formula & space group & case & functional & frequency below which heat is carried in 100 nm grains (50%) [cm-1] & frequency below which heat is carried in 100 nm grains (90%) [cm-1] \\
\hline
trigonal PdLaSbO$_{6}$ & P312, trigonal & at 600 K & r2SCAN meta-GGA & 79 & 257 \\
monoclinic InBiS$_{3}$ & P2$_{1}$/m, monoclinic & at 300 K & r²SCAN+rVV10 & 43 & 167 \\
orthorhombic PdY$_{2}$O$_{4}$ & Pbca, orthorhombic & at 600 K & r2SCAN meta-GGA & 95 & 388 \\
GaCrS3 & Pnma & at 600 K & r2SCAN meta-GGA & 79 & 157 \\
tetragonal Ga$_{2}$ZnSe$_{4}$ & P$\bar{4}$2m, tetragonal & at 600 K & r2SCAN meta-GGA & 54 & 106 \\
triclinic V$_{2}$NbO$_{6}$ & P1, triclinic & at 300 K & r²SCAN+U & 101 & 299 \\
Sr5O(PO4)3 & P63/m & at 300 K & r2SCAN meta-GGA & 44 & 191 \\
CuZnV2O7 & C2 & at 300 K & r2SCAN meta-GGA & 50 & 267 \\
monoclinic MnCuCaTe$_{3}$ & P2$_{1}$/m, monoclinic & at 300 K & r²SCAN+rVV10 & 36 & 86 \\
Y2ZnO4 & C2/m & at 300 K & r2SCAN meta-GGA & 155 & 381 \\
tetragonal NiKPS$_{4}$ & P4$_{2}$/mnm, tetragonal & at 300 K & r²SCAN+rVV10 & 67 & 233 \\
monoclinic ErNaCl$_{4}$ & P2/c, monoclinic & at 300 K & r²SCAN+rVV10 & 31 & 113 \\
monoclinic WIrO$_{6}$ & P2$_{1}$/c, monoclinic & at 300 K & r2SCAN meta-GGA & 99 & 233 \\
Zr(AsO4)F & C2/m & at 300 K & r2SCAN meta-GGA & 83 & 291 \\
rhombohedral ZnCd$_{4}$S$_{5}$ & R3m, rhombohedral & at 300 K & r2SCAN meta-GGA & 48 & 107 \\
Al$_{2}$BiP & #122 & at T = 600 K & r²SCAN+rVV10 & 49 & 167 \\
monoclinic ZrHf$_{2}$Ca$_{3}$N$_{6}$ & C2/m, monoclinic & at 600 K & r2SCAN meta-GGA & 119 & 372 \\
tetragonal SnCrPdO$_{6}$ & P4$_{2}$nm, tetragonal & at 600 K & r2SCAN meta-GGA & 106 & 241 \\
orthorhombic Dy$_{2}$SrS$_{4}$ & Pnma, orthorhombic & at 300 K & r2SCAN meta-GGA & 53 & 118 \\
monoclinic RuAsTe & P2$_{1}$/c, monoclinic & at 600 K & r2SCAN meta-GGA & 94 & 175 \\
tetragonal GaCuGeTe$_{4}$ & I$\bar{4}$, tetragonal & at 300 K & r²SCAN+rVV10 & 42 & 74 \\
BaNiC2 & Amm2 & at 300 K & r2SCAN meta-GGA & 100 & 310 \\
monoclinic SrCaO$_{4}$ & C2, monoclinic & at 300 K & r2SCAN meta-GGA & 92 & 211 \\
tetragonal ScRb$_{2}$Si$_{4}$O$_{10}$F & I4/m, tetragonal & at 600 K & r2SCAN meta-GGA & 141 & 473 \\